Computed values

TASK predicts that an O vacancy with added N near the interface of amorphous HfO2 on amorphous In3GaZn2O8 (6.4 Å into the amorphous In3GaZn2O8 from interface 1) (remark: one site in one model; a metastable level in HSE06; the glass itself may hold the carrier; the defect moves or rebonds away from this site; includes a wider rearrangement of the stack; its depth differs with its charge; the same calculation in HSE06 missed its lab check) has a +4/+3 CTL referenced to the VBM of amorphous In3GaZn2O8 of 0.07 eV.